[DFT (r2SCAN)] C migration along the coincidence-lattice interface of Ir(111) with Si-terminated 3C-SiC(111), 4:3 coincidence cell, rotation angle 30°, SiC strained by 1.9% and 1.9% (remark: this method missed its lab check; an idealized interface): activation energy including any defect formation (along [-101]) = 1.32 eV, activation energy including any defect formation (along [1-21]) = 1.32 eV, activation energy in the easiest direction minus the bulk's = -0.23 eV, activation energy in the easiest direction minus the bulk's, plus the segregation energy = -1.13 eV
[hybrid DFT (HSE06)] an O vacancy with added S near the interface of amorphous HfO2 on amorphous InGaZnO4, 5.7 Å into the amorphous HfO2 from interface 1 (remark: one site in one model; a metastable level; the passivant doesn't stay bonded at the defect; the defect moves or rebonds away from this site; includes a wider rearrangement of the stack; its depth differs with its charge; this method missed its lab check): transition level above valence band of amorphous InGaZnO4 (+3/+2) = 1.54 eV
[r2SCAN on HSE06 geometries] rutile GeO₂ [P4₂/mnm, no. 136], Tc_Ge center, charge 0, spin 3/2, about D2h symmetry, nucleus: O with 3 Ge at 1.88 to 1.91 Å, 3.93 Å from the atom with the most spin, mean of 8 alike (remark: in a test radical the isotropic part was over 25% off the all-electron value): isotropic ¹⁷O hyperfine coupling a = -0.81 MHz, axial ¹⁷O hyperfine coupling b (A∥ = a + 2b) = -0.27 MHz
[PBEsol ΔSCF on HSE06 geometries] simulation model 2 of a non-crystalline SiO₂ layer over non-crystalline InGaZnO₄, added F atom (bonded to 2 In at 2.25 to 2.37 Å with an angle of 102°; 1.9 Å into the amorphous InGaZnO4 from the interface) at an O vacancy with added F (charge +1; 1.9 Å into the amorphous InGaZnO4 from the interface) in a stack (remark: atoms' shifts narrowly missed their lab check; one small model of the interface): core-level F 1s binding energy (from the valence band maximum of amorphous InGaZnO4, calibrated to one measured line) = 683.46 eV
[r2SCAN+rVV10] InP(001)-2×4 mixed-dimer surface, clean, reaction As(CH3)3(g) → As(CH3)2* + CH3* (dissociative adsorption; As(CH3)2 goes to the P atom and CH3 to the In atom) at the two atoms of one dimer (bare In and bare P), 2.77 nm² surface cell: zero-point correction to the activation barrier (from the adsorbed state) = -0.06 eV, zero-point correction to the transition-state energy (relative to the separated reactants) = -0.03 eV, zero-point correction to the adsorption energy before reaction = 0.03 eV, zero-point correction to the reaction energy (from the separated reactants to the product) = -0.01 eV
[hybrid DFT (HSE06)] C on Si's site near the interface of SiO2 on 4H-SiC(11-20), 0.6 Å into the amorphous SiO2 from interface 2, at a site bonded to 1 C + 3 O (remark: one site in one model; involves a charge that breaks a bond of the interface's own; this method missed its lab check): transition level above valence band of 4H-SiC (0/-1) = 2.47 eV, transition level below conduction band of 4H-SiC (0/-1) = 0.66 eV, transition level above valence band of amorphous SiO2 (0/-1) = 4.59 eV, transition level below conduction band of amorphous SiO2 (0/-1) = 2.88 eV
[HSE06 on r2SCAN+rVV10 geometries] 2H-WS2 (P63/mmc) with Sb on 2.08% of the S sites (7.7×10²⁰ cm⁻³), bulk layered crystal, periodic array of neutral dopants, at the undoped r2SCAN+rVV10 lattice, no spin-orbit coupling (remark: this method missed its lab check): calculated change in the band gap on doping (between the host-like band edges) = -0.112 eV
[DD-r2SCAN] 4H-SiC [P63mc], C on Si's site next to a vacancy of Si, on the hexagonal site of Si and the quasi-cubic site of Si, net spin 2 μB at charge 0 and 3 μB at charge -1, in a metastable form at charge 0 (remark: may be a broken-symmetry spin state; the spin is unsure; such barriers missed their lab check, and real ones can be far lower): classical capture barrier from the configuration-coordinate curves (hole capture at charge -1) = 1.67 eV, Marcus capture barrier (hole capture at charge -1) = 1.66 eV
[PBEsol on r2SCAN geometries] ZrC [Fm3̄m, no. 225], solute Ag atoms, chemical-potential range limited by precipitation of the pure elements or by vacancies forming spontaneously, without other compounds as competing phases (remark: the same calculation in r2SCAN missed its lab check): equilibrium activation energy of diffusion by C vacancies, from its most stable site (Zr-rich) = 3.11 eV, equilibrium activation energy of diffusion by C vacancies, from its most stable site (C-rich) = 4.08 eV
[PBEsol ΔSCF on r2SCAN geometries] α-GaN, Agᵢ center, charge +1, atom: Ga with 4 N at 1.86 to 2.11 Å, 1 Ag at 2.29 Å and 3 Ga at 2.58 to 2.68 Å, part of the defect (remark: such values missed their lab check, which had only other elements): core-level Ga 2p binding-energy shift (relative to the perfect crystal) = 1.09 eV
[PBEsol on rescaled r2SCAN geometries] Ta₅N₆ [P6₃/mcm, no. 193], fluorine trapped by the tantalum vacancy, energetically most favorable Ta site, F adjacent to 2 Ta and 4 N, including the cost of creating the vacancy, HF as F source with H₂ as by-product, elemental Ta reference (remark: not checked against measurements; the real crystal is probably full of vacancies, unlike this ideal one; a site further from the vacancy may bind it more): solution energy (without zero-point energy) = 3.47 eV, solution energy (with zero-point energy from r2SCAN) = 3.44 eV
[DD-RSH-CAM] MgZnSe₂ [P4̄m2, no. 115], O_Se center, alloy with ordered site occupancies (remark: a charge may not be stable): transition level above valence band (+2/0) = 0.17 eV, transition level below conduction band (+2/0) = 3.58 eV